Calculated properties

[r2SCAN] rock salt NV: DOS near E_F (about ±0.2 eV) = 0.838 states/eV per atom, mean Fermi velocity ⟨v_F⟩ = 4.387 10⁵ m/s
[LDA] Na2Al2SiSb in P4mm (remark: doubtful): DOS near E_F (about ±0.2 eV) = 0.298 states/eV per atom
[LDA] GeNiSiTi in Pmn2₁, orthorhombic, +4.5% shear strain between [001] and [100]: DOS near E_F (about ±0.2 eV) = 0.336 states/eV per atom
[PBE] Al₂LiNi in Fm3̄m, cubic, at 2 GPa: DOS near E_F (about ±0.2 eV) = 0.247 states/eV per atom, mean Fermi velocity ⟨v_F⟩ = 9.361 10⁵ m/s
[PBE] Hf₃N₄Nb in Pm3̄m, cubic: DOS near E_F (about ±0.2 eV) = 0.402 states/eV per atom, Voigt–Reuss–Hill shear modulus = 150.2 GPa, VRH-averaged elastic modulus E = 382.0 GPa, single-crystal elastic constant C11 = 616.6 GPa, single-crystal elastic constant C12 = 109.9 GPa, single-crystal elastic constant C44 = 104.3 GPa
[PBEsol] C₂SiW in P6₃mc, hexagonal: DOS near E_F (about ±0.2 eV) = 0.364 states/eV per atom
[r2SCAN] TiVO4 in I-4m2, +2% biaxial strain in the (110) plane: DOS near E_F (about ±0.2 eV) = 0.529 states/eV per atom, spin polarization P close to the Fermi level = 99.98 %, largest local magnetic moment (spin contribution) = 1.043 μ_B
[PBEsol] AgBaNiP₂ in I4̄m2, tetragonal: DOS near E_F (about ±0.2 eV) = 0.628 states/eV per atom
[WC] MgAl2CGe in P3m1, +2.4% uniaxial strain along [0001], other dimensions held: DOS near E_F (about ±0.2 eV) = 0.187 states/eV per atom
[PBE] W2Co3Ag in R-3m, on the lattice of Ti2Co3Ag: DOS near E_F (about ±0.2 eV) = 1.373 states/eV per atom, spin polarization P close to the Fermi level = -29.59 %, largest local magnetic moment (spin contribution) = 1.607 μ_B
[LDA] hcp Zn in P6₃/mmc, hexagonal, -1% uniaxial strain along [0001]: DOS near E_F (about ±0.2 eV) = 0.198 states/eV per atom, mean Fermi velocity ⟨v_F⟩ = 14.44 10⁵ m/s
[LAK] Ge₂Si₂Ti₃V in Pm, monoclinic, +1.2% biaxial strain in the (010) plane: DOS near E_F (about ±0.2 eV) = 0.483 states/eV per atom
[r2SCAN] Ga₂O₆SiZn in P4/mmm, tetragonal: DOS near E_F (about ±0.2 eV) = 0.232 states/eV per atom
[SCAN] Pd in Fm3̄m, cubic: DOS near E_F (about ±0.2 eV) = 1.982 states/eV per atom, mean Fermi velocity ⟨v_F⟩ = 3.033 10⁵ m/s
[MS2] BiTiO3 in R-3c: DOS near E_F (about ±0.2 eV) = 0.392 states/eV per atom
[PBE] C₃NTi₄ in R3̄m, rhombohedral, -1.5% biaxial strain in the (0001) plane: DOS near E_F (about ±0.2 eV) = 0.222 states/eV per atom, total energy per atom referenced to zero strain = 8.648 meV per atom, mean in-plane normal stress in the tension-positive convention = -9.158 GPa
[PBEsol] CoFe₄Ni₂Pd in Amm2, orthorhombic: DOS near E_F (about ±0.2 eV) = 0.961 states/eV per atom, spin polarization P close to the Fermi level = -63.67 %, largest local magnetic moment (spin contribution) = 2.632 μ_B
[LAK] CuO in Cmce, orthorhombic: DOS near E_F (about ±0.2 eV) = 0.592 states/eV per atom
[revPBE] In₃Sn in Cmmm, orthorhombic, -0.75% biaxial strain in the (010) plane: DOS near E_F (about ±0.2 eV) = 0.455 states/eV per atom, mean Fermi velocity ⟨v_F⟩ = 9.792 10⁵ m/s
[vdW-DF-C09] S₂SbSe₂Ta in P6̄m2, hexagonal, +0.5% uniaxial strain along [11-20]: DOS near E_F (about ±0.2 eV) = 0.612 states/eV per atom
[PBEsol] C₃Ge₂Si in Cm, monoclinic: DOS near E_F (about ±0.2 eV) = 0.223 states/eV per atom
[LDA] BaO₆Ru₂Sr in Imm2, orthorhombic, +1% biaxial strain in the (001) plane (remark: doubtful): DOS near E_F (about ±0.2 eV) = 0.721 states/eV per atom
[PBEsol] MgNiZn in Imma, orthorhombic, -0.75% uniaxial strain along [100]: DOS near E_F (about ±0.2 eV) = 0.432 states/eV per atom, total energy per atom referenced to zero strain = 0.376 meV per atom, uniaxial tensile stress (negative in compression) = -1.123 GPa
[PBEsol] Co₃GePtSi₃ in R3, rhombohedral, +1.5% biaxial strain in the (11-20) plane: DOS near E_F (about ±0.2 eV) = 0.467 states/eV per atom